First-principles data

Within optB88-vdW//rev-vdW-DF2, CH3C-covered Ru(10-15) (1.35 nm² surface supercell) (remark: a forced packing, past saturation) is found to have an integral formation energy per adsorbate at 12.6 nm⁻², CH4(g)/H2(g) references of 2.09 eV.

A Se-on-O substitution in ferroelectric orthorhombic zirconia (Wyckoff 4a site, coordinated by 3 Zr and 1 O, mean neighbour distance 2.23 Å) was studied in G₀W₀@r2SCAN + r2SCAN relaxation energies (remark: the host's gap may be too narrow; the carriers probably lie mostly on the host's atoms; not converged with the cell's size; not checked against measurements), where its (0/+2) charge transition level above the VBM equals 2.06 eV.

Within r²SCAN, Br on O's site in monoclinic HfO2 in P21/c (on the O site with 3 Hf neighbours at a mean 2.08 Å, net spin 0 μB at charge +3 and 1 μB at charge +2) (remark: it has rearranged away from the named sites; one charge is never the lowest (negative U); from an extrapolated curve; such barriers missed their lab check, and real ones can be far lower) is found to have a classical electron trapping barrier from configuration-coordinate potential energy curves, defect charge +3 before capture of 0.26 eV and a Marcus barrier for electron capture in charge state +3 of 0.64 eV.

Within r²SCAN, an In atom (bonded to 5 O; to 6 O without the defect; 3.67 Å from the defect) at interstitial H (charge -1; as a hydroxyl; nearest metals Ga at 2.5 Å, Ga at 2.7 Å, In at 2.7 Å, Zn at 2.7 Å and Ga at 2.8 Å) in amorphous InGaZnO4 (remark: such values missed their lab check, which had only other elements; a learned potential made the glass; it may ionize in a larger cell; metals trap two of the electrons, and in HSE06 such forms are almost never as stable as charge +1; includes a lasting rearrangement of the glass) is found to have a ¹¹⁵In NMR quadrupolar coupling parameter C_Q of 314 MHz and a quadrupole asymmetry parameter η of 0.67.

Vacancy-mediated Mn diffusion in NiAl (nickel monoaluminide) in Pm-3m, cubic (substituting for Ni, as a complex with a vacant Ni site) was studied in r²SCAN (remark: this method missed its lab check; an upper bound), where its activation energy of diffusion at a fixed vacancy concentration equals 2.78 eV.

Within RPBE, one Cu adatom on a bare (010)-oriented NiSi surface (Pnma cell with its shortest axis along b) (remark: the same calculation in r2SCAN+rVV10 missed its lab check on metal adatoms; the adatom is metastable, as it's lower once it enters or rearranges the surface; the thin slab distorts; the surface is metastable, as it has a lower form) is found to have an adsorption energy referenced to the isolated gas-phase atom (negative if bound) of -3.202 eV.

the formation of [Zr(C2H5NO2)(OH)2(H2O)4]²⁺ from [Zr(OH)2(H2O)6]²⁺ and C2H5NO2 with release of 2 H2O in aqueous solution (ligand, in any protonation state: glycinate) was studied in r2SCAN-D4/SMD//B3LYP-D4 with 12 explicit outer waters (remark: not checked against measurements, and ωB97M-V/SMD's mean absolute error on binding constants is 1.8 log units), where its log10(Keq) at T = 25 °C equals 0.4.

A Zn atom (bonded to 4 O; 3.47 Å from the defect) (the higher in coupling of 2 such) at an O vacancy (charge +2; the missing O was bonded to 4 Zn; nearest metals Zn at 2.1 Å, Zn at 2.3 Å, Zn at 2.3 Å, Zn at 2.4 Å and Zn at 2.9 Å) in amorphous oxide of Ga and Zn in the atomic ratio 1:5 was studied in HSE06 on r2SCAN geometries (remark: such values missed their lab check; a learned potential made the glass), where its zinc-67 quadrupolar coupling C_Q equals 20.8 MHz.

Within B2GP-PLYP-D3(BJ)//ωB97X-D3(BJ), the gas-phase dissociative ionization e⁻ + GaMe(OH) → Ga(OH) + CH3⁺ + 2 e⁻ (remark: not checked against measurements) is found to have a thermochemical threshold Eth(0 K) of 10.64 eV.

the formation of MoCl4* and N* from MoNCl4* on the Mo/N-terminated β-Mo2N(001) slab was studied in harmonic transition-state theory on r2SCAN+rVV10//rev-vdW-DF2 (remark: the same calculation in rev-vdW-DF2 missed its lab check on barriers; may include the slab's own magnetism; the program warned about an electronic state; a much lower path may exist), where its log₁₀ of the forward rate constant kf (s⁻¹) at 200 °C equals -1.2, its log₁₀ of the forward rate constant kf (s⁻¹) at 300 °C equals 1.2, its log₁₀ of the forward rate constant kf (s⁻¹) at 400 °C equals 2.9 and its base-10 logarithm of the per-site reverse rate constant in s⁻¹ at 300 °C and unit coverages equals -9.4.

Within RPBE on r2SCAN+rVV10 geometries, Co adatom on free-standing O-doped 1H-WS2 monolayer (one upper-face S replaced by O) (remark: not checked against measurements) is found to have an energy barrier for penetration through the sheet from above, measured from the landing site of 3.68 eV and a ΔE‡ for upward passage through the sheet, relative to the landing site on the lower face of 4.04 eV.

Within RPBE on r2SCAN+rVV10 geometries, one Ir adatom on unsupported monolayer graphene bearing a divacancy in the 555-777 configuration (remark: the same calculation in r2SCAN+rVV10 missed its lab check) is found to have an adsorption energy at the most stable site, relative to the isolated atom (positive = bound) of 2.28 eV, an energy of the transition state for crossing the sheet, with the free atom as zero of -0.21 eV, a lowest-energy-site energy with respect to an adatom on the pristine monolayer of -1.63 eV and a saddle-point energy for permeation through the sheet, relative to an adatom on the pristine sheet of 0.44 eV.

Within LAK + Boltzmann transport with a constant mean free path, WNiP2 in P63/mmc (r2SCAN structure) (remark: the same calculation in r2SCAN missed its lab check) is found to have a low-field ordinary Hall constant at 295 K for a field applied along the a direction (positive if hole-like) of 1.08 ×10⁻¹⁰ m³/C, a normal Hall coefficient at 295 K in a weak magnetic field parallel to c (negative for n-type conduction) of -12.6 ×10⁻¹⁰ m³/C and a direction-averaged initial slope dρ_H/dB of the ordinary Hall resistivity at 295 K (negative if electron-like) of -3.48 ×10⁻¹⁰ m³/C.

The reaction OH* + CF3C2H4SH → C3H4F3S* + H2O on methylated amorphous SiO2 (a model of SiOCH), with 2.8 Si-CH3 and 1.4 OH per nm² (1.45 nm² cell, gas at 10 Pa) was studied in transition-state theory on rev-vdW-DF2//r2SCAN+rVV10 (remark: not checked against measurements; one patch of a glass that a learned potential made; the slab may have a lower form), where its Arrhenius activation energy for desorption of the gaseous product at 250 °C equals 0.21 eV and its log10 k in s⁻¹ for the product desorption step at 250 °C equals 12.3.

t-phase HfO2 (P42/nmc) with 12.5% Y (cation-site basis) and 3.12% compensating O vacancies (O-site basis) (epitaxially strained to the (001) plane of the polar phase at 0% biaxial strain, in its own lowest-energy orientation, single Hf28Y4O62 SQS) was studied in LDA (remark: not checked against measurements; the tetragonal cell is distorted, and is tetragonal only on average), where its tr(ε∞)/3 equals 5.02.

Within r2SCAN with HSE06 band edges, Pd on Si's site in 3C-SiC in F-43m (with the pure elements as reservoirs) (remark: not checked against measurements) is found to have a formation energy with the Fermi level at midgap of 5.40 eV and a thermodynamically stable charge state at EF = E_VBM + Eg/2 of 1 e.